MoCo4Al5 (P4/mmm, #123) / LAK / average DOS within approximately ±0.2 eV of the Fermi level: 0.472 states/eV per atom
Nb6V (R-3, #148) / PBEsol / average DOS within approximately ±0.2 eV of the Fermi level: 1.469 states/eV per atom
VMoPtNi (Pmmm, #47) / PBEsol+SOC / average DOS within approximately ±0.2 eV of the Fermi level: 0.920 states/eV per atom
Ti5Te4 (I4/m), at 0.5 GPa / r2SCAN (remark: doubtful: the average over energy may be far from the value at the Fermi level itself, and can even change the other way) / average DOS within approximately ±0.2 eV of the Fermi level: 0.717 states/eV per atom
Mg2ZnAl (P6_3/mmc, #194) / LDA / average DOS within approximately ±0.2 eV of the Fermi level: 0.320 states/eV per atom
RuAg2Cu3 (P3m1, #156), +2.4% biaxial strain in the (0001) plane, other dimensions held / PBEsol / average DOS within approximately ±0.2 eV of the Fermi level: 0.646 states/eV per atom / spin polarization P close to the Fermi level: 2.27 % / half-trace of the in-plane stress tensor (compression negative): 8.381 GPa
SrYMg4Pt2 (Amm2, #38), -1% uniaxial strain along [100] / r2SCAN+SOC / average DOS within approximately ±0.2 eV of the Fermi level: 0.550 states/eV per atom
Hf6ZnBi2 (P-62m, #189) / AM05 / average DOS within approximately ±0.2 eV of the Fermi level: 0.438 states/eV per atom
Pd3Fe2Co (Cm, #8) / PBEsol / average DOS within approximately ±0.2 eV of the Fermi level: 0.811 states/eV per atom / spin polarization P close to the Fermi level: -61.89 % / largest atomic spin magnetic moment: 2.851 Bohr magnetons
La4NiPdN4 (Cmmm, #65) / PBEsol / average DOS within approximately ±0.2 eV of the Fermi level: 0.213 states/eV per atom
V3Se2Te4 (P3m1, #156), no spin / r2SCAN / average DOS within approximately ±0.2 eV of the Fermi level: 1.145 states/eV per atom
Sc5C (R-3m, #166), +4.5% shear strain between [11-20] and [1-100] / PBEsol / average DOS within approximately ±0.2 eV of the Fermi level: 1.346 states/eV per atom / energy relative to the unstrained structure: 5.545 meV/atom / τ_shear: 1.896 GPa
HfRhAgSn (F-43m, #216), on the lattice of TiRhAgSn / PBEsol / average DOS within approximately ±0.2 eV of the Fermi level: 0.264 states/eV per atom / mean Fermi velocity ⟨v_F⟩: 3.123 10⁵ m/s / c11: 207.9 GPa / c12: 223.8 GPa / c44: 89.38 GPa
W4Mo3 (I4/mmm, #139), +2% uniaxial strain along [110] / LDA (VWN) (remark: doubtful) / average DOS within approximately ±0.2 eV of the Fermi level: 0.515 states/eV per atom
PdNi3Au3In3 (P3m1, #156), -1.6% biaxial strain in the (0001) plane / AM05 / average DOS within approximately ±0.2 eV of the Fermi level: 0.528 states/eV per atom
Heusler MnCo2Ge / PBEsol / average DOS within approximately ±0.2 eV of the Fermi level: 0.316 states/eV per atom / mean Fermi velocity ⟨v_F⟩: 5.079 10⁵ m/s / spin polarization P close to the Fermi level: 96.99 % / largest atomic spin magnetic moment: 2.993 Bohr magnetons / magnetocrystalline anisotropy per atom (positive favours an easy axis over an easy plane): 0.000 meV/atom / MAE per unit volume (positive for easy-axis anisotropy): 0.000 MJ/m³ [experimental value: ordered moment = 3.61 μB (for Mn, spin moment, neutron scattering)]
La3Pt2AuIn3 (P-62m, #189) / r2SCAN / average DOS within approximately ±0.2 eV of the Fermi level: 0.614 states/eV per atom
V5Pd (C2/m, #12) / r2SCAN+rVV10 / average DOS within approximately ±0.2 eV of the Fermi level: 0.837 states/eV per atom
Co4PtNi3 (C2/m, #12), -2.25% biaxial strain in the (100) plane / PBEsol / average DOS within approximately ±0.2 eV of the Fermi level: 1.088 states/eV per atom / spin polarization P close to the Fermi level: -68.98 % / largest atomic spin magnetic moment: 1.803 Bohr magnetons / energy relative to the unstrained structure: 20.70 meV/atom / half-trace of the in-plane stress tensor (compression negative): -13.17 GPa
Cu6Ga2BiSb (P-6m2, #187) / PBEsol (remark: doubtful) / average DOS within approximately ±0.2 eV of the Fermi level: 0.419 states/eV per atom
InGa2 (I4/mmm, #139) / LDA (remark: doubtful) / average DOS within approximately ±0.2 eV of the Fermi level: 0.356 states/eV per atom / mean Fermi velocity ⟨v_F⟩: 12.85 10⁵ m/s
CaAlBr6 (Fm-3m) / r2SCAN-L / average DOS within approximately ±0.2 eV of the Fermi level: 0.984 states/eV per atom
MnNiP (P4/nmm, #129) / WC / average DOS within approximately ±0.2 eV of the Fermi level: 0.529 states/eV per atom / spin polarization P close to the Fermi level: -72.51 % / largest atomic spin magnetic moment: 2.063 Bohr magnetons / magnetocrystalline anisotropy per atom (positive favours an easy axis over an easy plane): -0.091 meV/atom / MAE per unit volume (positive for easy-axis anisotropy): -1.312 MJ/m³ / orbital part of the moment on the most strongly magnetic element: 0.015 Bohr magnetons
Mg2Fe3Ga (R-3m, #166) / MS-PBEl / average DOS within approximately ±0.2 eV of the Fermi level: 0.771 states/eV per atom / spin polarization P close to the Fermi level: -51.01 % / largest atomic spin magnetic moment: 2.401 Bohr magnetons
CrRu2MoN4 (P3m1, #156) / WC / average DOS within approximately ±0.2 eV of the Fermi level: 0.693 states/eV per atom
PdPtIn3 (P2/m) / mBEEF / average DOS within approximately ±0.2 eV of the Fermi level: 0.236 states/eV per atom
VNbWRu3 (P4mm, #99), +1.6% biaxial strain in the (001) plane / LDA (VWN) / average DOS within approximately ±0.2 eV of the Fermi level: 0.966 states/eV per atom
TaZn7 (Fm-3m, #225), -1.5% uniaxial strain along [111] / PBEsol / average DOS within approximately ±0.2 eV of the Fermi level: 0.278 states/eV per atom / uniaxial stress (+ tensile, − compressive): -2.489 GPa
L12 TiPd3 (Pm-3m) / rSCAN / average DOS within approximately ±0.2 eV of the Fermi level: 0.513 states/eV per atom / mean Fermi velocity ⟨v_F⟩: 2.279 10⁵ m/s
SrCdO2 (P4/mmm, #123) / LDA / average DOS within approximately ±0.2 eV of the Fermi level: 0.089 states/eV per atom
RuZrVN2 (R3m, #160), on the lattice of RuZrNbN2 / PBEsol / average DOS within approximately ±0.2 eV of the Fermi level: 0.673 states/eV per atom / spin polarization P close to the Fermi level: 6.07 % / largest atomic spin magnetic moment: 0.924 Bohr magnetons
Zr6NiGa2 (P-62m) / GAM / average DOS within approximately ±0.2 eV of the Fermi level: 1.142 states/eV per atom